Simulation summary

According to LDA, Ir2CuAl [P4mm, No. 99] has a V/N of 12.9 Å³ per atom.
At the r2SCAN level, Na2InGaS4 [I-4, No. 82] shows a V/N of 24.6 Å³ per atom.
According to HSE06, ZrNbAl4 [F-43m, No. 216] (-0.5% (001) biaxial strain) has a V/N of 16.4 Å³ per atom.
At the PET-OMAD-S (machine-learned potential) level, Pb3CdTe4 [Pmmm] (+2% biaxial strain in the (001) plane) shows a strain-induced change in total energy of 5.624 meV atom⁻¹ and an average in-plane normal stress (+ tensile, − compressive) of 1.373 GPa.